Calculated properties

We ran MACE-MPA-0 (machine-learned potential) on orthorhombic Si$_2$SnGe (space group Pmm2, orthorhombic) (2/2 SL) and found that its cell volume per atom is 24.7 Å^3/atom.